L12 HfRh3, P = 15 GPa; rSCAN; mean density of states in a window of roughly ±0.2 eV centred on EF: 0.731 states/eV per atom; average electron speed at the Fermi level: 5.031 10⁵ m/s